According to HSE06 on r²SCAN+rVV10 geometries, a free-standing Hf$_{0.5}$Zr$_{0.5}$O$_{2}$ slab (parent phase: tetragonal P42/nmc, orientation: (112), cation layers: 7) (indexed with a = 3.6 Å, b = 3.6 Å, c = 5.2 Å, alternating Hf/Zr layers, no adsorbates) (remark: not checked against measurements; it may have no barrier to the lower form; only metastable; the k-mesh can miss a band edge) has an ionization energy of the surface with the higher vacuum level of 7.32 eV, an ionisation energy I measured to the lower of the slab's two vacuum levels of 7.18 eV, an electron affinity (EA) at the higher-vacuum-level face of 2.18 eV and a χ (surface with lower E$_{vac}$) of 2.04 eV.